Computed values

* Mn5Fe, (010) slab, about 11 Å thick, with Cr for the outermost Mn: PBEsol (remark: doubtful) electron work function 5.06 eV
* W2C, (11-20) film, about 10 Å thick, with V for the outermost W: r2SCAN density of states within about 0.2 eV of the Fermi energy 0.516 states/eV per atom, degree of spin polarisation around E_F 13.50 %, largest local magnetic moment (spin contribution) 1.334 μ_B
* orthorhombic YNi2Zn (#51), (001) face, 19.6 Å film: HSE06 density of states within about 0.2 eV of the Fermi energy 0.456 states/eV per atom
* triclinic Pt3Cu4Sn (#2): HSE06 density of states within about 0.4 eV of the Fermi energy 0.236 states/eV per atom
* triclinic Cs2CdGeSO3 (#1): PBEsol V/N 22.1 Å³ per atom
* monoclinic Pd8AgGa2 (#12), (110) face, 3.8 Å film: r2SCAN+SOC electron work function 4.85 eV
* tetragonal Y2CoNi3Si3Ge (#115): r2SCAN V/N 14.9 Å³ per atom
* tetragonal CaMgIn (#129): MACE-MPA-0 (machine-learned potential) incompressibility 33 GPa